Calculations on triclinic Cu2Al2Se2TeS (P1, #1) with PET-OMAD-S (machine-learned potential) yield a ΔEf of -0.55 eV per atom.
Calculations on triclinic RuN4 (ruthenium nitride) (P-1, #2) with DFT-LDA (remark: doubtful: it includes the strain energy of another functional's geometry) yield a ΔEf of 0.13 eV per atom.